First-principles data

We ran DFT-r2SCAN on a neutral Te vacancy (V(Te)) in In2Ga2Se3Te (No. 8) (48 atoms per supercell) and found that its calculated max. energy gap near EF is 0.558 eV and its calculated electronic gap between occupied and empty levels is 0.558 eV. When Cs2Tl3Br5 (No. 12) is calculated with MS1, the calculated max. energy gap near EF is 3.295 eV and the calculated electronic gap between occupied and empty levels is 3.295 eV. We ran DFT-PBEsol on K substituting for Sr (site 2 of 2) in Sr3Bi2S4Te2 (R-3m) (1 in 9) (remark: doubtful: the moment doesn't fit the electron count, so bands are partly filled on this k-mesh) and found that its calculated max. energy gap near EF is 0.993 eV and its calculated electronic gap between occupied and empty levels is 0.000 eV. We ran DFT-HSE06 on a neutral H vacancy (site 1 of 2) in Cs5H4Br (C2/m) (30-atom cell) and found that its calculated max. energy gap near EF is 2.603 eV, its calculated electronic gap between occupied and empty levels is 0.968 eV, its total spin moment per cell is 1 μB and its highest spin moment of any atom is 0.018 μB. We ran HISS on a Co-for-Fe substitution (Co(Fe)) (4-fold site) in H3Fe2O3Cl (No. 166) (substitution level 1/8) (remark: doubtful) and found that its calculated max. energy gap near EF is 4.328 eV. We ran HSE06+D3(BJ) on W2Mo3S4Se6 (No. 8) and found that its calculated max. energy gap near EF is 1.448 eV and its calculated electronic gap between occupied and empty levels is 1.448 eV. We ran DFT-HSE06 on TiGe3O8 (P2/m) and found that its calculated max. energy gap near EF is 3.099 eV and its calculated electronic gap between occupied and empty levels is 3.099 eV. We ran DFT-HSE06 on a Sn-for-Si substitution (Sn(Si)) (site 5 of 7) in Si11C (No. 25) (substitution level 1/44) and found that its calculated max. energy gap near EF is 0.228 eV and its calculated electronic gap between occupied and empty levels is 0.228 eV.